Simulation summary

Formula; Space group; System; Theory; Remark; Distance between the film's outermost nuclei [Å]; Shortest distance between two atoms [Å]
orthorhombic FrHPo (0 1 0); Amm2, No. 38; film 12.5 angstroms in thickness; r2SCAN; -; 9.856; 0.751
cubic SrLaCoH₆ (strontium lanthanum cobalt hydride); F-43m, No. 216; (1 1 0) slab, film 5.1 angstroms in thickness; PBEsol; -; 4.426; 1.592
orthorhombic CrRu₃ intermetallic; Imm2, No. 44; (1 0 0) slab, film 8.0 angstroms in thickness; r2SCAN; doubtful: a missing or small moment may come from starting with too little spin, or none; 6.608; 2.261
monoclinic Li₂HgHF₆ (1 0 0); C2/m, No. 12; film 5.6 angstroms in thickness; r2SCAN; -; 4.336; 1.040
cubic Sc₂CrH₆ (scandium chromium hydride); Fm-3m, No. 225; (1 1 1) slab, film 11.2 angstroms in thickness; HSE06; -; 9.487; 1.681